First-principles data

Crystal & Symmetry & System & Method & Average lattice thermal conductivity at room temperature (BTE, r2SCAN+U) with the atomic mass of one element changed [W m-1 K-1] & Largest principal value of the r2SCAN+U BTE lattice thermal conductivity tensor at room temperature after mass substitution on one element [W m-1 K-1] & Lattice thermal conductivity along the least conductive direction at room temperature (BTE, r2SCAN+U, atomic mass of one element modified) [W m-1 K-1] & κ$_L$,max/κ$_L$,min at room temperature with the mass of one element modified (r²SCAN+U, BTE) & Directionally averaged lattice thermal conductivity of the isotopically pure crystal at room temperature from the Boltzmann transport equation using r²SCAN+U, with an altered atomic mass for one element [W m-1 K-1] & Mean relative phonon linewidth at room temperature (BTE, r2SCAN+U, one element's mass changed) [%] \\
\hline
PtTiO$_4$ & I4$_1$md & temperature: 300, mass of: Ti, mass: 195.1 & Boltzmann equation in r2SCAN+U, with Ti's mass set to 195.1 & 11.93 & 13.77 & 11.01 & 1.25 & 12.13 & 1.15 \\